First-principles data

1. amorphous-phase InGaZnO4, O atom (bonded to 2 In and 1 Ga; 2.97 Å from the defect) at an O vacancy (charge 0; the missing O was bonded to 2 Ga and 1 Zn; nearest metals Ga at 1.4 Å, Ga at 1.5 Å, Zn at 2.8 Å, In at 2.9 Å and In at 3.4 Å): DFT-r2SCAN (remark: such values missed their lab check; a learned potential made the glass; includes a lasting rearrangement of the glass) ¹⁷O C_Q 5.78 MHz, EFG tensor asymmetry 0.36
2. amorphous multicomponent oxide with In, Ga and Zn cations in a mole ratio of 1:1:2, O atom (bonded to 1 In, 1 Ga and 1 Zn; 2.34 Å from the defect) at interstitial H (charge -1; as H on metal; nearest metals Ga at 1.6 Å, Zn at 1.9 Å, Zn at 2.3 Å, In at 3.0 Å and Zn at 3.2 Å): HSE06 on r2SCAN geometries (remark: such values missed their lab check; a learned potential made the glass; usually not the lowest form at this charge; includes a lasting rearrangement of the glass) ¹⁷O C_Q 6.45 MHz
3. a-InZnO (In:Zn = 1:5), O atom (bonded to 4 Zn at 1.89 to 2.39 Å), melt-quench model no. 2, without defects: HSE06 on r2SCAN geometries (remark: such values missed their lab check; a learned potential made the glass) ¹⁷O C_Q 3.08 MHz
4. amorphous multicomponent oxide with In, Ga and Zn cations in a mole ratio of 1:3:6, O atom (bonded to 1 In and 2 Ga; 2.84 Å from the defect) at an O vacancy holding one H (charge +1; as H on metal; the missing O was bonded to 1 Ga and 2 Zn; nearest metals Ga at 1.8 Å, Zn at 1.9 Å, Zn at 2.3 Å, Zn at 2.6 Å and Ga at 3.3 Å): LAK on r2SCAN geometries (remark: such values missed their lab check; a learned potential made the glass) ¹⁷O C_Q 4.75 MHz
5. amorphous multicomponent oxide with In, Ga and Zn cations in a mole ratio of 1:1:4, O atom (bonded to 1 In and 3 Zn at 1.96 to 2.27 Å), melt-quench model no. 3, without defects: DFT-r2SCAN (remark: such values missed their lab check; a learned potential made the glass; the sign means little, as η is near 1) ¹⁷O C_Q -2.70 MHz, EFG tensor asymmetry 1
6. amorphous In-Ga-Zn oxide (In:Ga:Zn = 2:1:1), O atom (bonded to 1 In, 1 Ga and 1 Zn; to 2 In, 1 Ga and 1 Zn without the defect; 2.71 Å from the defect) at interstitial H (charge -1; as a hydroxyl; nearest metals In at 2.7 Å, In at 2.8 Å, In at 2.9 Å, Ga at 2.9 Å and Ga at 2.9 Å): LAK on r2SCAN geometries (remark: such values missed their lab check; a learned potential made the glass; metals trap two of the electrons, and in HSE06 such forms are almost never as stable as charge +1; includes a lasting rearrangement of the glass) ¹⁷O C_Q -3.94 MHz
7. a-InGaO (In:Ga = 3:1), O atom (neighbours Ga at 1.90 Å (which has 3 O), Ga at 2.14 Å (4 O), In at 2.19 Å (6 O), In at 2.37 Å (6 O); 2.61 Å from the defect) at an O vacancy (charge 0; the missing O was bonded to 1 In and 2 Ga; nearest metals Ga at 1.6 Å, Ga at 1.9 Å, In at 2.0 Å, Ga at 3.2 Å and In at 3.2 Å): DFT-r2SCAN (remark: such values missed their lab check; a learned potential made the glass) ¹⁷O C_Q -2.56 MHz, EFG tensor asymmetry 0.22
8. a-InZnO (In:Zn = 1:3), O atom (bonded to 1 In and 3 Zn at 1.93 to 2.26 Å), melt-quench model no. 1, without defects: r2SCAN with semicore states (remark: such values missed their lab check; a learned potential made the glass) ¹⁷O C_Q 3.15 MHz
9. amorphous multicomponent oxide with In, Ga and Zn cations in a mole ratio of 2:2:1, O atom (bonded to 1 In and 2 Ga; 3.96 Å from the defect) at interstitial H (charge -1; as H on metal; nearest metals In at 1.7 Å, In at 3.1 Å, In at 3.2 Å, Ga at 3.4 Å and Ga at 3.5 Å): LAK on r2SCAN geometries (remark: such values missed their lab check; a learned potential made the glass; usually not the lowest form at this charge; includes a lasting rearrangement of the glass; the sign means little, as η is near 1) ¹⁷O C_Q -3.96 MHz
10. amorphous multicomponent oxide with In, Ga and Zn cations in a mole ratio of 1:3:2, O atom (bonded to 1 In, 1 Ga and 1 Zn; 3.84 Å from the defect) at an O vacancy (charge +2; the missing O was bonded to 1 In, 1 Ga and 1 Zn; nearest metals Zn at 1.7 Å, Ga at 2.0 Å, In at 2.3 Å, Ga at 2.6 Å and Ga at 2.8 Å): LAK on r2SCAN geometries (remark: such values missed their lab check; a learned potential made the glass) ¹⁷O C_Q 5.56 MHz
11. a-GaZnO (Ga:Zn = 2:1), O atom (bonded to 3 Ga at 1.86 to 1.92 Å) (the 3rd highest in coupling of 3 such), melt-quench model no. 1, without defects: DFT-r2SCAN (remark: such values missed their lab check; a learned potential made the glass) ¹⁷O C_Q 5.17 MHz, EFG tensor asymmetry 0.35
12. a-InZnO (In:Zn = 1:1), O atom (bonded to 2 In and 2 Zn; 2.65 Å from the defect) at interstitial H (charge -1; as H on metal; nearest metals Zn at 1.6 Å, Zn at 1.8 Å, In at 2.6 Å, In at 2.8 Å and Zn at 3.2 Å): DFT-r2SCAN (remark: such values missed their lab check; a learned potential made the glass; usually not the lowest form at this charge; includes a lasting rearrangement of the glass) ¹⁷O C_Q 0.91 MHz, EFG tensor asymmetry 0.81